Simulation summary

Task: estimate the ωB97M-V with measured sublimation enthalpies result for the Ir deposition reaction IrH(PF3)4 (g) + 1/4 CH3CH2I (g) → Ir (s) + 4 PF3 (g) + 1/2 CH4 (g) + 1/4 HI (g) (remark: this method missed its lab check).
Answer: enthalpy change of the reaction at 298 K 2.06 eV

Task: estimate the ωB97M(2) with measured sublimation enthalpies and rev-vdW-DF2's formation energy of the solid result for the reaction 5 Al(C2H5)3(g) + TiBr4(g) → TiAl(s) + 4 Al(C2H5)2Br(g) + 7/2 C2H4(g) + 7/2 C2H6(g) (remark: the same calculation in ωB97M-V missed its lab check).
Answer: enthalpy change of the reaction at 298 K -0.89 eV

Task: estimate the CCSD(T) with measured sublimation enthalpies and rev-vdW-DF2's formation energy of the solid result for the reaction Ta((CH3)3CN)(N(CH3)2)3(g) + 6 Al(CH3CH(CH2)CH3)3(g) → Al3Ta(s) + 3 Al(CH3CH(CH2)CH3)2(N(CH3)2)(g) + (CH3)3CNH2(g) + 5 CH3CH(CH3)CH3(g) + 7 CH3C(CH2)CH3(g).
Answer: enthalpy change of the reaction at 298 K -0.40 eV

Task: estimate the ωB97M(2) with measured sublimation enthalpies result for the reaction Rh(MeCp)(chd)(g) + 24 HCOOH(g) → Rh(s) + 36 CO(g) + 39/2 H2(g) + 12 H2O(g) (chd: 1,3-cyclohexadiene) (remark: the same calculation in ωB97M-V missed its lab check).
Answer: enthalpy change of the reaction at 298 K 21.67 eV

Q: What does ωB97M-V with measured sublimation enthalpies give for the reaction MoCp(CO)2(NO)(g) + 4 HCOOH(g) → Mo(s) + 11 CO(g) + 13/2 H2(g) + 1/2 N2(g) (remark: this method missed its lab check)?
A: The enthalpy change of the reaction at 298 K is 5.03 eV.

Task: estimate the CCSD(T) with measured sublimation enthalpies and rev-vdW-DF2's formation energy of the solid result for the reaction Ni(acac)2(g) + 4 SiH3Cl(g) → NiSi2(s) + 2 SiCl2(g) + 3 C2H2(g) + 4 CO(g) + 10 H2(g) (acac: acetylacetonate).
Answer: enthalpy change of the reaction at 298 K 11.56 eV

Task: estimate the ωB97M-V with measured sublimation enthalpies and rev-vdW-DF2's formation energy of the solid result for the reaction Co(CH2CHCH2)(CO)3(g) + Al(C2H5)3(g) → CoAl(s) + 9/2 C2H4(g) + 3 CO(g) + H2(g) (remark: this method missed its lab check).
Answer: enthalpy change of the reaction at 298 K 1.53 eV

Q: What does ωB97M-V with measured sublimation enthalpies and rev-vdW-DF2's formation energy of the solid give for the reaction 2 MoOCl4(g) + 14/3 SiH3Cl(g) → MoSi2(s) + MoO2Cl2(g) + 8/3 SiCl4(g) + 7 H2(g) (remark: this method missed its lab check)?
A: The enthalpy change of the reaction at 298 K is -8.06 eV.